First-principles data

Crystal; Space group; Case; Functional; Result
SnSe2; R-3m, no. 166; -; rVV10; "density of states within about 0.2 eV of the Fermi level 0.295 states/eV per atom; mean Fermi velocity 2.655 10⁵ m/s; energy relative to the octahedral (1T) structure 13.33 meV/atom"
InNi4Y; F-43m, no. 216; -; SCAN+rVV10; density of states within about 0.2 eV of the Fermi level 0.671 states/eV per atom
GaGeSb; P-3m1, no. 164; -; DFT-PBEsol; "density of states within about 0.2 eV of the Fermi level 0.074 states/eV per atom; shear modulus (Hill average) 30.87 GPa; Young's modulus (Hill average) 77.85 GPa; elastic constant C11 96.41 GPa; elastic constant C12 32.13 GPa; elastic constant C13 30.99 GPa"
RuIrCaGe2; I-4m2, no. 119; -; PBEsol+SOC; density of states within about 0.2 eV of the Fermi level 0.498 states/eV per atom
B2 PdAl; Pm-3m; +2.4% biaxial strain in the (001) plane, other dimensions held; DFT-HSE06; "density of states within about 0.2 eV of the Fermi level 0.265 states/eV per atom; mean Fermi velocity 12.65 10⁵ m/s; energy relative to the unstrained cell 17.49 meV/atom; mean in-plane stress, positive in tension 7.578 GPa"
Ru3W5; Cmmm, no. 65; -; SCAN+rVV10; density of states within about 0.2 eV of the Fermi level 0.514 states/eV per atom
Sn2Pt; Pnnm, no. 58; -; MS-B86bl; density of states within about 0.2 eV of the Fermi level 0.467 states/eV per atom
CuAuSb; F-43m, no. 216; -; DFT-HSE06; "density of states within about 0.2 eV of the Fermi level 0.296 states/eV per atom; mean Fermi velocity 11.12 10⁵ m/s"
Cu5YAs; P4/mmm, no. 123; -; HISS; density of states within about 0.2 eV of the Fermi level 0.290 states/eV per atom
InNb3; Cmmm, no. 65; -; rev-vdW-DF2; density of states within about 0.2 eV of the Fermi level 0.942 states/eV per atom
GaMn2W; Fm-3m, no. 225; -; DFT-HSE06; "density of states within about 0.2 eV of the Fermi level 0.376 states/eV per atom; spin polarisation near the Fermi level -40.32 %; largest spin moment on one atom 3.835 μB"
TiNb2WN4; Pmm2; -; rVV10; density of states within about 0.2 eV of the Fermi level 0.214 states/eV per atom
VWAuPt; Pmmm; on the lattice of VWRhPt; DFT-r2SCAN; "density of states within about 0.2 eV of the Fermi level 0.904 states/eV per atom; mean Fermi velocity 3.387 10⁵ m/s; Drude plasma energy (mean over directions) 5.328 eV; resistivity times mean free path, ρλ (mean over directions) 8.065 10⁻¹⁶ Ω m²"
Zr2AgIn; Cmmm; on the lattice of Zr2ZnIn; HSEsol+SOC; "density of states within about 0.2 eV of the Fermi level 0.752 states/eV per atom; mean Fermi velocity 4.550 10⁵ m/s"
NiHfGe; P6_3mc, no. 186; -; MS-B86bl; density of states within about 0.2 eV of the Fermi level 0.243 states/eV per atom
LaNiCuGa; R3m; +1.5% uniaxial strain along [1-100]; rev-vdW-DF2; "density of states within about 0.2 eV of the Fermi level 0.708 states/eV per atom; mean Fermi velocity 3.896 10⁵ m/s"
VMoP; P-62m, no. 189; using the NbVP cell parameters; vdW-DF; density of states within about 0.2 eV of the Fermi level 0.922 states/eV per atom
Al3Rh2Ru; P4/mmm, no. 123; -; DFT-HSE06; "density of states within about 0.2 eV of the Fermi level 0.175 states/eV per atom; shear modulus (Hill average) 128.4 GPa; Young's modulus (Hill average) 322.5 GPa; elastic constant C11 401.2 GPa; elastic constant C12 126.0 GPa; elastic constant C13 128.3 GPa"
HfRhNiCu; Pmmm; -; DFT (LDA); "density of states within about 0.2 eV of the Fermi level 0.301 states/eV per atom; mean Fermi velocity 2.872 10⁵ m/s"
Al4Ru5Ta; P4/mmm, no. 123; -; DFT-HSE06; "density of states within about 0.2 eV of the Fermi level 0.404 states/eV per atom; shear modulus (Hill average) 129.9 GPa; Young's modulus (Hill average) 328.8 GPa; elastic constant C11 425.7 GPa; elastic constant C12 147.5 GPa; elastic constant C13 135.8 GPa"
Ti3NbRu4; P4/mmm; -; r²SCAN+SOC; density of states within about 0.2 eV of the Fermi level 0.431 states/eV per atom
InAuNiPd; Pmmm, no. 47; biaxially strained by -1% in the (001) plane; DFT-HSE06; "density of states within about 0.2 eV of the Fermi level 0.177 states/eV per atom; energy relative to the unstrained cell 1.994 meV/atom; mean in-plane stress, positive in tension -2.164 GPa"
ZnSr4; I4/m, no. 87; -; DFT-r2SCAN; density of states within about 0.2 eV of the Fermi level 1.064 states/eV per atom
PbGaZn2Li; I-4m2, no. 119; using the LiZn2GaAl cell parameters; HISS; density of states within about 0.2 eV of the Fermi level 0.149 states/eV per atom